At the DFT (r2SCAN) level, LaHg$_{2}$ (P6/mmm, no. 191) shows an ω$_{p}$ of 4.72 eV, an RMS Fermi velocity of 5.66 ×10⁵ m/s, a ρ$_{0}$ × λ of 13.4 ×10⁻¹⁶ Ω m², a minimum plasma energy ħω_p of 4.08 eV, a largest principal plasma frequency of 5.79 eV and a resistivity scaling figure of merit ρλ for the best axis of 8.54 ×10⁻¹⁶ Ω m².
According to DFT (r2SCAN), ZnGa$_{8}$Al$_{6}$ (P$\bar{3}$, no. 147) has an ω$_{p}$ of 6.54 eV, an RMS Fermi velocity of 9.69 ×10⁵ m/s, a ρ$_{0}$ × λ of 11.9 ×10⁻¹⁶ Ω m², a minimum plasma energy ħω_p of 5.86 eV, a largest principal plasma frequency of 7.72 eV and a resistivity scaling figure of merit ρλ for the best axis of 8.99 ×10⁻¹⁶ Ω m².
At the r²SCAN+rVV10 level, Ba$_{2}$MgPd$_{3}$Sb$_{4}$ (P$\bar{4}$m2, no. 115) shows an ω$_{p}$ of 3.36 eV, an RMS Fermi velocity of 5.70 ×10⁵ m/s, a ρ$_{0}$ × λ of 25.7 ×10⁻¹⁶ Ω m², a minimum plasma energy ħω_p of 2.15 eV, a largest principal plasma frequency of 3.83 eV and a resistivity scaling figure of merit ρλ for the best axis of 20.2 ×10⁻¹⁶ Ω m².
According to DFT (r2SCAN), Sc$_{2}$RhAu (P4/mmm, no. 123) has an ω$_{p}$ of 6.12 eV, an RMS Fermi velocity of 6.72 ×10⁵ m/s, a ρ$_{0}$ × λ of 9.22 ×10⁻¹⁶ Ω m², a minimum plasma energy ħω_p of 5.04 eV, a largest principal plasma frequency of 6.59 eV and a resistivity scaling figure of merit ρλ for the best axis of 8.17 ×10⁻¹⁶ Ω m².
At the r²SCAN+rVV10 level, La3P2Te (Immm) shows an ω$_{p}$ of 3.46 eV, an RMS Fermi velocity of 6.52 ×10⁵ m/s, a ρ$_{0}$ × λ of 27.3 ×10⁻¹⁶ Ω m², a minimum plasma energy ħω_p of 3.21 eV, a largest principal plasma frequency of 3.64 eV and a resistivity scaling figure of merit ρλ for the best axis of 25.4 ×10⁻¹⁶ Ω m².
At the DFT (r2SCAN) level, Hf$_{2}$Co$_{3}$Si$_{4}$ (Pbcn, no. 60) shows an ω$_{p}$ of 2.05 eV, an RMS Fermi velocity of 1.99 ×10⁵ m/s, a ρ$_{0}$ × λ of 26.3 ×10⁻¹⁶ Ω m², a minimum plasma energy ħω_p of 1.98 eV, a largest principal plasma frequency of 2.12 eV and a resistivity scaling figure of merit ρλ for the best axis of 23.3 ×10⁻¹⁶ Ω m².
At the DFT (r2SCAN) level, Sc$_{4}$InGaO (Cmcm, no. 63) shows an ω$_{p}$ of 1.34 eV, an RMS Fermi velocity of 2.74 ×10⁵ m/s, a ρ$_{0}$ × λ of 80.8 ×10⁻¹⁶ Ω m², a minimum plasma energy ħω_p of 1.29 eV, a largest principal plasma frequency of 1.40 eV and a resistivity scaling figure of merit ρλ for the best axis of 78.8 ×10⁻¹⁶ Ω m².
According to DFT (r2SCAN), HfNi$_{3}$P$_{2}$ (C2/m, no. 12) has an ω$_{p}$ of 2.50 eV, an RMS Fermi velocity of 2.55 ×10⁵ m/s, a ρ$_{0}$ × λ of 21.6 ×10⁻¹⁶ Ω m², a minimum plasma energy ħω_p of 2.07 eV, a largest principal plasma frequency of 2.70 eV and a resistivity scaling figure of merit ρλ for the best axis of 18.7 ×10⁻¹⁶ Ω m².
According to r²SCAN+rVV10, AuIn$_{2}$Te (R$\bar{3}$m, no. 166) has an ω$_{p}$ of 6.07 eV, an RMS Fermi velocity of 9.68 ×10⁵ m/s, a ρ$_{0}$ × λ of 13.8 ×10⁻¹⁶ Ω m², a minimum plasma energy ħω_p of 5.79 eV, a largest principal plasma frequency of 6.20 eV and a resistivity scaling figure of merit ρλ for the best axis of 13.4 ×10⁻¹⁶ Ω m².
At the r²SCAN+rVV10 level, RbV3Sb5 (P6/mmm) shows an ω$_{p}$ of 2.48 eV, an RMS Fermi velocity of 4.36 ×10⁵ m/s, a ρ$_{0}$ × λ of 36.2 ×10⁻¹⁶ Ω m², a minimum plasma energy ħω_p of 0.74 eV, a largest principal plasma frequency of 2.99 eV and a resistivity scaling figure of merit ρλ for the best axis of 24.9 ×10⁻¹⁶ Ω m².
According to DFT (r2SCAN), La2Pt4Sb3As (P-4m2) has an ω$_{p}$ of 3.77 eV, an RMS Fermi velocity of 6.54 ×10⁵ m/s, a ρ$_{0}$ × λ of 24.0 ×10⁻¹⁶ Ω m², a minimum plasma energy ħω_p of 2.29 eV, a largest principal plasma frequency of 4.33 eV and a resistivity scaling figure of merit ρλ for the best axis of 18.4 ×10⁻¹⁶ Ω m².
At the DFT (r2SCAN) level, AgAuZn$_{6}$ (R$\bar{3}$, no. 148) shows an ω$_{p}$ of 7.09 eV, an RMS Fermi velocity of 11.4 ×10⁵ m/s, a ρ$_{0}$ × λ of 11.8 ×10⁻¹⁶ Ω m², a minimum plasma energy ħω_p of 7.04 eV, a largest principal plasma frequency of 7.19 eV and a resistivity scaling figure of merit ρλ for the best axis of 11.7 ×10⁻¹⁶ Ω m².
According to DFT (r2SCAN), V$_{4}$C$_{2}$P (Cmcm, no. 63) has an ω$_{p}$ of 2.84 eV, an RMS Fermi velocity of 2.30 ×10⁵ m/s, a ρ$_{0}$ × λ of 15.3 ×10⁻¹⁶ Ω m², a minimum plasma energy ħω_p of 2.50 eV, a largest principal plasma frequency of 3.26 eV and a resistivity scaling figure of merit ρλ for the best axis of 11.8 ×10⁻¹⁶ Ω m².
According to DFT (r2SCAN), Mg$_{2}$Cu$_{3}$P (P6$_{3}$/mmc, no. 194) has an ω$_{p}$ of 3.06 eV, an RMS Fermi velocity of 5.26 ×10⁵ m/s, a ρ$_{0}$ × λ of 29.3 ×10⁻¹⁶ Ω m², a minimum plasma energy ħω_p of 2.79 eV, a largest principal plasma frequency of 3.18 eV and a resistivity scaling figure of merit ρλ for the best axis of 27.2 ×10⁻¹⁶ Ω m².
According to DFT (r2SCAN), Rh5Ir4Cu (P4/mmm) has an ω$_{p}$ of 6.96 eV, an RMS Fermi velocity of 4.94 ×10⁵ m/s, a ρ$_{0}$ × λ of 5.43 ×10⁻¹⁶ Ω m², a minimum plasma energy ħω_p of 5.20 eV, a largest principal plasma frequency of 7.69 eV and a resistivity scaling figure of merit ρλ for the best axis of 4.47 ×10⁻¹⁶ Ω m².
According to DFT (r2SCAN), Mn2Ni2GeSi (Pmc21) has an ω$_{p}$ of 3.11 eV, an RMS Fermi velocity of 3.72 ×10⁵ m/s, a ρ$_{0}$ × λ of 24.1 ×10⁻¹⁶ Ω m², a minimum plasma energy ħω_p of 3.02 eV, a largest principal plasma frequency of 3.24 eV and a resistivity scaling figure of merit ρλ for the best axis of 21.6 ×10⁻¹⁶ Ω m².